DFT results

1. Ba4 Sn1 Zn1 in C2/c: r2SCAN nearest neighbours (Ba–Zn) 3.49 Å, nearest neighbours (Ba–Sn) 3.63 Å